Computed values

According to r2SCAN+rVV10, an S atom (bonded to 2 Ru and Al of the surface) of adsorbed atomic S on clean (110) surface of RuAl (coverage 1.00 per nm²) has a length of the S-Ru bond to the substrate of 2.26 Å, a length of the S-Al bond to the substrate of 2.40 Å and a height above the topmost non-hydrogen atom of the adsorbate-free surface of 1.7 Å.